First-principles data

When a V_{Nb}[0] center in A15 Nb3Ga (32-atom simulation cell) is calculated with PBEsol, the density of states within about 0.4 eV of the Fermi energy is 1.117 states/eV per atom.
We ran PBE0@PBE on monoclinic Ga2O3 and found that its computed band gap E_g is 4.41 eV. As measured, it has a band gap of 4.85 eV (β).
When a (001) slab of Hf2S3O in P21 (19.7 Å thick film) is calculated with HSE06@PBE, the computed lowest direct band-gap energy E_dir is 2.700 eV.
We ran MACE-MPA-0 (machine-learned potential) on a (100) slab of Co2NiSi6 in Immm (5.7 Å thick film) and found that its specific surface energy is 1.48 J/m².